rev-vdW-DF2 gives the Cl_S defect in freestanding single-layer 2H-WS₂ at +4% biaxial strain (remark: depends on the cell's size; not checked against measurements) a formation energy in the neutral charge state with gas-phase Cl₂ and α-S as references of 1.21 eV.
rev-vdW-DF2 gives Fe substitutional at the Mo site of freestanding single-layer 2H-MoTe₂ (remark: its spin or shape changed in this method; a lower bound, as the guest's own compounds aren't counted; not checked against measurements) an E_f (q = 0, Mo-rich, μ_Fe = μ(bcc Fe)) of 1.52 eV and an E_f (q = 0, Te-rich, μ_Fe = μ(bcc Fe)) of 0.99 eV.